First-principles data

* wurtzite indium(III) nitride in #186, point defect Mo_{In}, charge state +3: r2SCAN meta-GGA off-centre shift of molybdenum relative to the lattice site 0.01 Å